First-principles data

compound & system & functional & remark & result \\
\hline
bare Ru(0001) slab & tricarbonyl(trimethylenemethane)ruthenium adsorbed on a full inhibitor layer of FC6H4NH2 (bound by FC6H4NH2 → C6H5NF* + ½ H2; 2.5 per nm²), 1.57 nm² cell & r²SCAN+rVV10 & not checked against measurements & molecular adsorption energy (negative if bound) -0.71 eV \\
non-crystalline HfO2 with 6.7 surface OH groups per square nanometer & reaction Hf(NEtMe)4 → HfC12H32N4(H)* (in which the surface's O-H bond parts, with what it took from the surface in brackets; Hf(NEtMe)4 = tetrakis(ethylmethylamido)hafnium) at a full inhibitor layer of butanethiol (bound by BuSH + OH* → C4H9S* + H2O; 3.3 per nm²), 1.19 nm² cell, gas at 10 Pa & transition-state theory on HSE06-D3(BJ)//r²SCAN+rVV10 & not checked against measurements; from a constrained structure, not a true saddle; one patch of a glass that a learned potential made; the product can fall back, so it assumes a further step that takes 1 s; the top may be a constrained point on the way into the layer; with estimated vibrations & log10 of the net rate per site in s⁻¹, ignoring competing reactions (250 °C) -6.1; log10 of the net rate per site in s⁻¹, ignoring competing reactions (350 °C) -8.1 \\
TiN (100), bare & reaction [C12H28NSi]* + Ru(EtCp)2 → EtCp* + [C12H28NSi]Ru(EtCp)* (Ru(EtCp)2 = bis(ethylcyclopentadienyl)ruthenium) at a full inhibitor layer of (dimethylamino)dimethyl(octyl)silane (bound by SiMe2(nOct)(NMe2) → SiC12H28N* + ½ H2; 1.1 per nm²), 1.78 nm² cell, gas at 10 Pa & transition-state theory on optB88-vdW//r²SCAN+rVV10 & not checked against measurements; from a constrained structure, not a true saddle; its electronic state is in doubt; with estimated vibrations & log10 of the rate constant of the reaction from the adsorbed state in s⁻¹ (250 °C) -35.8 \\
bare W(110) slab & reaction HfCp(NMe2)3 → C11H22HfN3* + H* (by C-H scission; HfCp(NMe2)3 = (cyclopentadienyl)tris(dimethylamido)hafnium) at a full inhibitor layer of butyltrihydroxysilane (bound by Si(nBu)(OH)3 → SiC4H11O3* + ½ H2; 5.4 per nm²), 1.48 nm² cell, gas at 10 Pa & transition-state theory on r²SCAN+rVV10 & not checked against measurements; a surface atom is drawn up, over an unknown barrier; from a constrained structure, not a true saddle; its electronic state is in doubt; with estimated vibrations & log10 of the prefactor of the reaction from the adsorbed state in s⁻¹ (250 °C) 8.2; log10 of the rate constant of the reaction from the adsorbed state in s⁻¹ (250 °C) -85.4 \\
non-crystalline SiO2 with 4.1 surface OH groups per square nanometer & reaction O-[C6H15Si]* + HfCl4 → O-HfCl3* + [C6H15Si]Cl at a full inhibitor layer of (tert-butyl)(dimethylamino)dimethylsilane (bound by SiMe2(tBu)(NMe2) + H* → SiC6H15* + C2H7N; 2.1 per nm²), less one molecule per cell,, 1.45 nm² cell, gas at 10 Pa & transition-state theory on optB88-vdW//r²SCAN+rVV10 & not checked against measurements; one patch of a glass that a learned potential made; the slab has a lower form; with estimated vibrations & log10 of the rate constant of the reaction from the adsorbed state in s⁻¹ (250 °C) -6.6 \\
bare Cu(111) slab & reaction Ru(EtCp)2 → C14H17Ru* + H* (by C-H scission; Ru(EtCp)2 = bis(ethylcyclopentadienyl)ruthenium) at a full inhibitor layer of butyltrihydroxysilane (bound by Si(nBu)(OH)3 → SiC4H11O3* + ½ H2; 5.4 per nm²), less one molecule per cell,, 1.48 nm² cell, gas at 10 Pa & transition-state theory on r²SCAN+rVV10 & not checked against measurements; a higher saddle may lie on the way; an unconfirmed saddle; assumes that the H is carried off; the inhibitors move aside, over an unknown barrier; the reference layer relaxed to a lower form; with estimated vibrations & log10 of the net rate per site in s⁻¹, ignoring competing reactions (150 °C) -26.6; log10 of the net rate per site in s⁻¹, ignoring competing reactions (250 °C) -21.6; log10 of the net rate per site in s⁻¹, ignoring competing reactions (350 °C) -18.2 \\